Simulation summary

RbSrCl3 (Pnma) by GGA-PBEsol (remark: doubtful) -> harmonic average of the effective mass of holes over crystal directions 1.550 m_e
BeHg2Te3 (Cmc21) by r²SCAN -> harmonic average of the effective mass of holes over crystal directions 0.173 m_e
Ba2CaAlGaP4 (Cm) by GGA-PBEsol (remark: doubtful: the gap is so narrow that the bands may be inverted) -> harmonic average of the effective mass of holes over crystal directions 0.710 m_e
KSnH (Ama2) by GGA-PBEsol -> harmonic average of the effective mass of holes over crystal directions 0.421 m_e, polycrystalline shear modulus in the Voigt-Reuss-Hill approximation 9.25 GPa, Young's modulus E in the Hill approximation 23.25 GPa, ν (Hill average) 0.257, aggregate compressional wave velocity VP 2.927 km s⁻¹
HfSHBr (R3m), isolated sheet, 2L by GLLB-SC -> harmonic average of the effective mass of holes over crystal directions 0.613 m_e
Cd3ZnTe4 (Cm) by HSEsol -> harmonic average of the effective mass of holes over crystal directions 0.265 m_e
LuScCl4Br2 (C2) by r2SCAN+D3(BJ) -> harmonic average of the effective mass of holes over crystal directions 1.085 m_e, polycrystalline shear modulus in the Voigt-Reuss-Hill approximation 8.85 GPa, Young's modulus E in the Hill approximation 22.51 GPa, ΔH_mix relative to ScCl2Br (C2/m) and LuCl2Br (C2/m) 1.554 meV atom⁻¹, ν (Hill average) 0.272
Te2Se (P63mc), sheet, 1 layer by LDA (VWN) -> harmonic average of the effective mass of holes over crystal directions 0.701 m_e
Nb2FeNiSn2 (I-42d) by GGA-PBEsol -> harmonic average of the effective mass of holes over crystal directions 2.444 m_e, polycrystalline shear modulus in the Voigt-Reuss-Hill approximation 80.05 GPa, Young's modulus E in the Hill approximation 207.1 GPa, stiffness matrix element C11 301.9 GPa, stiffness matrix element C12 98.69 GPa, stiffness matrix element C13 98.96 GPa
Ga2AlPAs2 (Imm2) by GGA-PBEsol -> harmonic average of the effective mass of holes over crystal directions 0.176 m_e, polycrystalline shear modulus in the Voigt-Reuss-Hill approximation 44.41 GPa, Young's modulus E in the Hill approximation 111.3 GPa, ν (Hill average) 0.253, calculated Vickers hardness (empirical relation) 6.706 GPa
Li2Hf3ZrN6 (Cm) by r²SCAN (remark: doubtful) -> harmonic average of the effective mass of holes over crystal directions 0.784 m_e
Al4InGaP4As2 (Cm) by MVS -> harmonic average of the effective mass of holes over crystal directions 0.354 m_e
Sb4SSeTe4 (Cm), isolated sheet, 2L by r2SCAN+D3(BJ) -> harmonic average of the effective mass of holes over crystal directions 0.692 m_e
Fr2Se (Fm-3m) by GAM -> harmonic average of the effective mass of holes over crystal directions 1.952 m_e, polycrystalline shear modulus in the Voigt-Reuss-Hill approximation 3.24 GPa, Young's modulus E in the Hill approximation 8.85 GPa, stiffness matrix element C11 19.28 GPa, stiffness matrix element C12 6.78 GPa
V4Co4SiGe3 (P-43m) by SCAN -> harmonic average of the effective mass of holes over crystal directions 1.322 m_e
AlGaSi2O6 (P31m) by HSE -> harmonic average of the effective mass of holes over crystal directions 0.707 m_e, ΔH_mix relative to GaSiO3 (P-31m) and AlSiO3 (P-31m) -17.82 meV atom⁻¹
AlGe2Sb (I-42d) by HSE -> harmonic average of the effective mass of holes over crystal directions 0.104 m_e
Mg4Cd3Hg3S2Se8 (Pm) by mBJ -> harmonic average of the effective mass of holes over crystal directions 0.471 m_e, median ħω of optical transitions 6.156 eV
CaMgW2O8 (I-4) by SOGGA (remark: doubtful) -> harmonic average of the effective mass of holes over crystal directions 1.901 m_e
Sr2Ga2TaNbO10 (P-1) by DFT-LDA -> harmonic average of the effective mass of holes over crystal directions 2.464 m_e
Sr2BaCa3N2Sb2 (Fmmm) by r2SCAN+D3(BJ)-ATM -> harmonic average of the effective mass of holes over crystal directions 0.266 m_e, ΔH_mix relative to SrCa2NSb (P4/mmm) and SrBa2NSb (P4/mmm) 26.40 meV atom⁻¹
InGa3P3As (Pm) by r²SCAN -> harmonic average of the effective mass of holes over crystal directions 0.232 m_e, polycrystalline shear modulus in the Voigt-Reuss-Hill approximation 47.58 GPa, Young's modulus E in the Hill approximation 118.7 GPa, ν (Hill average) 0.247, calculated Vickers hardness (empirical relation) 7.184 GPa, aggregate compressional wave velocity VP 5.546 km s⁻¹
CsMgTlF4 (I4mm) by r²SCAN -> harmonic average of the effective mass of holes over crystal directions 1.264 m_e
ScSb3Se4TeS (Pm) by DFT-LDA (remark: doubtful: the gap is so narrow that the bands may be inverted) -> harmonic average of the effective mass of holes over crystal directions 0.228 m_e
C7NH3Se (P1) by optB88-vdW (remark: doubtful) -> harmonic average of the effective mass of holes over crystal directions 0.553 m_e
US2Cl2 (R-3m) by MS2 (remark: doubtful) -> harmonic average of the effective mass of holes over crystal directions 4.231 m_e
SrAgAuSiTe3Se (P1) by GGA-PBEsol -> harmonic average of the effective mass of holes over crystal directions 0.331 m_e, polycrystalline shear modulus in the Voigt-Reuss-Hill approximation 8.16 GPa, Young's modulus E in the Hill approximation 22.24 GPa, highest zone-center phonon frequency of the computed cell 388.2 cm^-1, ν (Hill average) 0.362, aggregate compressional wave velocity VP 2.426 km s⁻¹
RbNa2H3 (Immm) by r²SCAN -> harmonic average of the effective mass of holes over crystal directions 1.774 m_e
CaLi4As2 (C2/m) by r²SCAN -> harmonic average of the effective mass of holes over crystal directions 0.366 m_e
Cs2SnPbSe6 (P1) by HSEsol (remark: doubtful) -> harmonic average of the effective mass of holes over crystal directions 1.707 m_e
MoSSe (R3m) by MS1 -> harmonic average of the effective mass of holes over crystal directions 0.992 m_e
Hf3Zr2S5Se5 (Cm) by DFT-LDA -> harmonic average of the effective mass of holes over crystal directions 0.265 m_e